Crystal  Space group  Case  Theory  Remark  Result
diamond (C)  -  substitutional Hg atom (HgC), net spin moment: 2 μB for charge 0, 1 μB for charge -1  DFT-r2SCAN  the spin is unsure; this method missed its lab check  transition level ε(0/−) measured from the VBM 2.34 eV; transition level ε(0/−) measured down from the CBM 2.02 eV
low quartz (SiO2)  -  Au interstitial defect (Au_{i})  r²SCAN with HSE06 band edges  a lower state may be missing; spin-orbit coupling matters here, and is left out; less sure for a partly filled d or f shell; an unsure finite-size correction; the carriers may be the host's own; a charge may not be stable; the host's gap may be too narrow  transition level ε(2+/+) measured from the VBM 0.82 eV; transition level ε(2+/+) measured down from the CBM 6.97 eV
diamond cubic Si  Fd-3m  B interstitial defect (B_{i})  DFT-HSE06  a lower state may be missing; the guest may have taken a host atom's site; this method missed its lab check  transition level ε(+/−) measured from the VBM 0.92 eV; transition level ε(+/−) measured down from the CBM 0.22 eV
H atom at an interstitial site inside a suspended 2H-WS2 monolayer  -  -  dielectric-dependent range-separated hybrid r²SCAN  the same atoms are lower as another defect; such values missed their lab check  transition level ε(+/0) measured from the VBM 1.87 eV; transition level ε(+/0) measured down from the CBM 1.05 eV; vacuum-referenced (+1/0) charge transition level -4.56 eV
InSb-I  -  Fe interstitial defect (Fe_{i})  DFT-HSE06  an unsure finite-size correction; a lower state may be missing; spin-orbit coupling matters here, and is left out; less sure for a partly filled d or f shell; a charge may not be stable; this method missed its lab check  transition level ε(2+/+) measured from the VBM 0.07 eV; transition level ε(2+/+) measured down from the CBM 0.29 eV
beta-Si3N4  P63/m  Ge on the Si site (GeSi), net spin moment: 0 μB for charge 0, 1 μB for charge -1  HISS  one charge is never the lowest (negative U); this method missed its lab check  transition level ε(0/−) measured from the VBM 6.37 eV; transition level ε(0/−) measured down from the CBM 0.25 eV
ordered Ge0.25Si0.75  P-4m2  Ag interstitial defect (Ag_{i}), alloy with an ordered atomic arrangement  DFT-HSE06  a lower state may be missing; a less sure level; may be too deep; less sure for a partly filled d or f shell; this method missed its lab check  transition level ε(+/0) measured from the VBM 0.88 eV; transition level ε(+/0) measured down from the CBM 0.04 eV
ordered Hf0.5Zr0.5O2  Pc  vacancy–F defect pair (VO–FO), atomically ordered alloy, global-minimum geometry for each charge state q  DD-r²SCAN  its two charges lie on unlike sites or axes; not checked against measurements  transition level ε(0/3−) measured from the VBM 5.55 eV; pressure dependence of the (0/-3) level above EV, d(ET − EV)/dP 16 meV/GPa; ∂(E_CBM − ε(0/-3))/∂P -2 meV/GPa